Relaxed structures from a DFT study of WS2 (P63/mmc); 2H polytype, in shear on (0001) along [2-1-10]

They can include metastable forms, forms that only their symmetry keeps from distorting, and reference structures, such as a clean host or a free molecule. Many lattices were held, and may come from another functional.

The crystal (WS2), relaxed in r2SCAN+rVV10 with its shear strain held at 1.4% and its other strains free:
{"group": "C2/c", "cell": {"a": 3.17, "b": 5.492, "c": 12.488, "beta": 90.8}, "sites": [["S", "8f", 0.0066, 0.3337, 0.8751], ["W", "4e", 0, 0.333, 0.25]]}

The crystal (WS2), relaxed in r2SCAN+rVV10 with its shear strain held at 3.5% and its other strains free:
{"group": "C2/c", "cell": {"a": 3.17, "b": 5.492, "c": 12.523, "beta": 92.0}, "sites": [["S", "8f", 0.0166, 0.3368, 0.8748], ["W", "4e", 0, 0.3299, 0.25]]}

The crystal (WS2), relaxed in r2SCAN+rVV10 with its shear strain held at 10.5% and its other strains free:
{"group": "C2/c", "cell": {"a": 3.169, "b": 5.495, "c": 12.755, "beta": 95.9}, "sites": [["S", "8f", 0.0502, 0.3593, 0.3731], ["W", "4e", 0, 0.3075, 0.75]]}

The crystal (WS2), relaxed in r2SCAN+rVV10 with its shear strain held at 5.25% and its other strains free:
{"group": "C2/c", "cell": {"a": 3.17, "b": 5.492, "c": 12.571, "beta": 92.99}, "sites": [["S", "8f", 0.0249, 0.3408, 0.3744], ["W", "4e", 0, 0.3259, 0.75]]}

The crystal (WS2), relaxed in r2SCAN+rVV10 with its shear strain held at 6.12% and its other strains free:
{"group": "C2/c", "cell": {"a": 3.169, "b": 5.493, "c": 12.602, "beta": 93.48}, "sites": [["S", "8f", 0.0291, 0.3434, 0.8741], ["W", "4e", 0, 0.3233, 0.25]]}

The crystal (WS2), relaxed in r2SCAN+rVV10 with its shear strain held at 8.75% and its other strains free:
{"group": "C2/c", "cell": {"a": 3.169, "b": 5.494, "c": 12.697, "beta": 94.93}, "sites": [["S", "8f", 0.0418, 0.3522, 0.3734], ["W", "4e", 0, 0.3146, 0.75]]}

The crystal (WS2), relaxed in r2SCAN+rVV10 with its shear strain held at 7.88% and its other strains free:
{"group": "C2/c", "cell": {"a": 3.169, "b": 5.494, "c": 12.665, "beta": 94.45}, "sites": [["S", "8f", 0.0375, 0.3491, 0.3737], ["W", "4e", 0, 0.3177, 0.75]]}

The crystal (WS2), relaxed in r2SCAN+rVV10 with its shear strain held at 7% and its other strains free:
{"group": "C2/c", "cell": {"a": 3.169, "b": 5.494, "c": 12.638, "beta": 93.96}, "sites": [["S", "8f", 0.0333, 0.3459, 0.3739], ["W", "4e", 0, 0.3209, 0.75]]}

The crystal (WS2), relaxed in rev-vdW-DF2 with its shear strain held at 1.4% and its other strains free:
{"group": "C2/c", "cell": {"a": 3.171, "b": 5.492, "c": 12.433, "beta": 90.8}, "sites": [["S", "8f", 0.0067, 0.3336, 0.3768], ["W", "4e", 0, 0.3331, 0.75]]}

The crystal (WS2), relaxed in rev-vdW-DF2 with its shear strain held at 3.5% and its other strains free:
{"group": "C2/c", "cell": {"a": 3.17, "b": 5.493, "c": 12.471, "beta": 92.0}, "sites": [["S", "8f", 0.0167, 0.3368, 0.3765], ["W", "4e", 0, 0.3299, 0.75]]}

The crystal (WS2), relaxed in rev-vdW-DF2 with its shear strain held at 10.5% and its other strains free:
{"group": "C2/c", "cell": {"a": 3.169, "b": 5.496, "c": 12.708, "beta": 95.9}, "sites": [["S", "8f", 0.0506, 0.3588, 0.8747], ["W", "4e", 0, 0.308, 0.25]]}

The crystal (WS2), relaxed in rev-vdW-DF2 with its shear strain held at 5.25% and its other strains free:
{"group": "C2/c", "cell": {"a": 3.17, "b": 5.493, "c": 12.519, "beta": 92.99}, "sites": [["S", "8f", 0.0251, 0.3407, 0.3761], ["W", "4e", 0, 0.326, 0.75]]}

The crystal (WS2), relaxed in rev-vdW-DF2 with its shear strain held at 6.12% and its other strains free:
{"group": "C2/c", "cell": {"a": 3.17, "b": 5.494, "c": 12.55, "beta": 93.48}, "sites": [["S", "8f", 0.0293, 0.3433, 0.3758], ["W", "4e", 0, 0.3235, 0.75]]}

The crystal (WS2), relaxed in rev-vdW-DF2 with its shear strain held at 8.75% and its other strains free:
{"group": "C2/c", "cell": {"a": 3.17, "b": 5.495, "c": 12.648, "beta": 94.93}, "sites": [["S", "8f", 0.0421, 0.3521, 0.3751], ["W", "4e", 0, 0.3147, 0.75]]}

The crystal (WS2), relaxed in rev-vdW-DF2 with its shear strain held at 7.88% and its other strains free:
{"group": "C2/c", "cell": {"a": 3.17, "b": 5.495, "c": 12.616, "beta": 94.45}, "sites": [["S", "8f", 0.0379, 0.349, 0.3753], ["W", "4e", 0, 0.3178, 0.75]]}

The crystal (WS2), relaxed in rev-vdW-DF2 with its shear strain held at 7% and its other strains free:
{"group": "C2/c", "cell": {"a": 3.17, "b": 5.494, "c": 12.587, "beta": 93.96}, "sites": [["S", "8f", 0.0336, 0.3456, 0.3755], ["W", "4e", 0, 0.3211, 0.75]]}
